r2SCAN with a full core hole predicts that an O atom (neighbours Ga at 1.91 Å (which has 4 O), Zn at 1.92 Å (4 O), Ga at 1.94 Å (4 O), Zn at 2.43 Å (4 O); 2.71 Å from the defect) at an O vacancy (charge +2; the missing O was bonded to 2 In and 2 Zn; nearest metals In at 2.0 Å, Zn at 2.2 Å, Zn at 2.3 Å, Ga at 3.4 Å and Ga at 3.8 Å) in reduced-density amorphous InGaZnO4 (ρ = 5.24 g cm⁻³) (remark: such values missed their lab check; a learned potential made the glass; includes a lasting rearrangement of the glass) has an O K-edge onset energy relative to that of the same atom in the defect-free cell of -0.03 eV and an O K-edge XAS spectral centroid relative to that of the same atom in the absence of the defect of -0.11 eV.